Task: estimate the r²SCAN result for Al4PdYGe2 in R-3m.
Answer: unscreened plasma energy of free electrons 3.74 eV, least unscreened plasma energy over polarisations 2.55 eV, lowest plasmon 15.86 eV, sunlight absorbed by an opaque piece 50 %, daylight through a 10 nm film 17 % and width of hyperbolic range 0.00 eV

Task: estimate the r2SCAN+U+rVV10 result for TiICl2 in P-1.
Answer: electrons per atom (filled shells, Ti 3d) 2.5, band centre from the valence band top (filled shells, Ti 3d) -2.18 eV, electrons per atom (filled shells, I 5p) 5.3, band centre from the valence band top (filled shells, I 5p) -1.65 eV, electrons per atom (filled shells, Cl 3p) 5.4 and band centre from the valence band top (filled shells, Cl 3p) -3.42 eV

Task: estimate the r2SCAN+U result for PuZn2AgO6 in P1.
Answer: electrons per atom (filled shells, Ag 4d) 9.4, band centre from the valence band top (filled shells, Ag 4d) -3.41 eV, electrons per atom (filled shells, Zn 3d) 9.9, band centre from the valence band top (filled shells, Zn 3d) -5.38 eV, electrons per atom (filled shells, Pu 6d) 1.6 and band centre from the valence band top (filled shells, Pu 6d) -4.59 eV

Q: What does r2SCAN+rVV10 give for ScMgCsSe3 in P2_1/m?
A: The calculated least direct gap is 2.15 eV.